compound  space group  system  theory  remark  result
o-HfO2  Pca2_1  strontium at the hafnium position, net spin moment: 2 μB for charge +2, 1 μB for charge +1, metastable defect configuration for charge +1  HSE06  the same atoms are lower as another defect; such energies were too low in their lab check  Eem for electron capture at q = +2 (vertical, if radiative) 4.04 eV; vertical hole photoionization energy of the defect in charge state +2 2.05 eV
normal-density amorphous SiO2 generated by bond switching  -  one NO molecule, guest in the most stable position of one cell, its centre 2.8 Å from the nearest atom of the empty glass, nearest guest–host pair N–O at 2.82 Å  r2SCAN+rVV10  not checked against measurements; the glass is a bond-switching model; the search can miss sites where the gas takes an electron or reacts  solution energy (relative to the free gas, negative if bound) -0.36 eV; solution-energy zero-point correction ΔE_ZPE 0.03 eV